clean tungsten (110) surface, tetraisopropoxohafnium adsorbed on a full inhibitor layer of acetylacetone (enol) (bound by Hacac → C5H7O2* + ½ H2; 2.7 per nm²), 1.48 nm² cell by transition-state theory on rev-vdW-DF2//r2SCAN+rVV10 (remark: not checked against measurements; with estimated vibrations) → log10 of the rate constant of molecular desorption in s⁻¹ (150 °C) 12.2
bare TiN(100) surface, (2,4-dimethylpentadienyl)(ethylcyclopentadienyl)ruthenium adsorbed on a full inhibitor layer of ethanol (bound by EtOH → C2H5O* + ½ H2; 6.7 per nm²), less one molecule per cell,, 1.78 nm² cell by transition-state theory on optB88-vdW//r2SCAN+rVV10 (remark: not checked against measurements; with estimated vibrations) → log10 of the rate constant of molecular desorption in s⁻¹ (150 °C) 9.4, log10 of the rate constant of molecular desorption in s⁻¹ (250 °C) 11.2, log10 of the rate constant of molecular desorption in s⁻¹ (350 °C) 12.4
amorphous SiO₂ with 4.1×10¹⁴ OH/cm², H2 adsorbed on a full inhibitor layer of (diethylamino)trimethylsilane (bound by SiMe3(NEt2) + H* → SiC3H9* + C4H11N; 2.8 per nm²), 1.45 nm² cell by transition-state theory on rev-vdW-DF2//r2SCAN+rVV10 (remark: r2SCAN+rVV10 missed its lab check on layers' densities and losses; one patch of a glass that a learned potential made; the slab has a lower form) → log10 of the rate constant of molecular desorption in s⁻¹ (150 °C) 11.7, log10 of the rate constant of molecular desorption in s⁻¹ (250 °C) 11.6, log10 of the rate constant of molecular desorption in s⁻¹ (350 °C) 11.6, log10 of the rate constant of molecular desorption in s⁻¹ (450 °C) 11.5
bare Ru(0001), tetrakis(dimethylamido)hafnium adsorbed on a full inhibitor layer of butanoic acid (bound by nPrCOOH → C4H7O2* + ½ H2; 6.3 per nm²), 1.57 nm² cell by transition-state theory on optB88-vdW//r2SCAN+rVV10 (remark: not checked against measurements; with estimated vibrations) → log10 of the rate constant of molecular desorption in s⁻¹ (150 °C) 11.4, log10 of the rate constant of molecular desorption in s⁻¹ (250 °C) 12.9
bare Cu(111), bis(cyclopentadienyl)ruthenium adsorbed on a full inhibitor layer of aniline (bound by aniline → C6H6N* + ½ H2; 5.4 per nm²), 1.48 nm² cell by transition-state theory on rev-vdW-DF2//r2SCAN+rVV10 (remark: not checked against measurements; with estimated vibrations) → log10 of the rate constant of molecular desorption in s⁻¹ (150 °C) 12.9
amorphous Al₂O₃ with 7.2×10¹⁴ OH/cm², H2 adsorbed on a full inhibitor layer of hexamethyldisilazane (bound by SiMe3(NHSiMe3) + H* → SiC3H9* + SiC3H11N; 2.7 per nm²), 1.11 nm² cell by transition-state theory on optB88-vdW//r2SCAN+rVV10 (remark: r2SCAN+rVV10 missed its lab check on layers' densities and losses; one patch of a glass that a learned potential made; the slab has a lower form) → log10 of the rate constant of molecular desorption in s⁻¹ (350 °C) 13.1, log10 of the rate constant of molecular desorption in s⁻¹ (450 °C) 13.1